Computed values

Compound, Space group, System, Theory, Remark, Calculated Eg [eV], observed
BiSnSbS4, -, sheet, LDA, -, 0.5, -
hexagonal La2O3, P-3m1, "+1.5% uniaxial strain along [1-100], other dimensions held", HSE06@PBE, -, 5.6, "unstrained La2O3 (hexagonal, P-3m1): band gap 5.8 eV"
Zn3Hg2CdSe6, Cm, -, PBEsol, doubtful: the gap is so narrow that the bands may be crossed or inverted, 0.1, -
Ni2FeMn, C2/m, under uniaxial strain of -1% in the [100] direction, PBE, not the ground state, 0.0, -
CaBa2As2, Cmc2_1, -, HSE06@PBE, -, 1.6, -
Sc2CdS4, Fd-3m, -, LDA, -, 0.7, "optical gap 2.3 eV (spinel, optical absorption)"
MoTiTe4, P-6m2, +1.5% equibiaxial strain in (0001), rev-vdW-DF2, -, 0.0, -
diplatinum silicide, I4/mmm, +3.6% equibiaxial strain in (110), r²SCAN, -, 0.0, -
AlAuSTe, R3m, -, PBE, -, 0.0, -
thortveitite-type indium digermanate, C2/m, +3.6% equibiaxial strain in (010), HSE06@PBE, -, 3.2, unstrained In2Ge2O7 (C2/m): band gap 4.43 eV
HfTi2CN2, I4/mmm, "uniaxial ε_[001] = -4.5%, ε⊥ = 0", PBEsol, -, 0.0, -
ordered In0.25Ga0.25Al0.5N, Pm, under uniaxial strain of +1.5% in the [100] direction, GW (G0W0@PBEsol), -, 2.7, -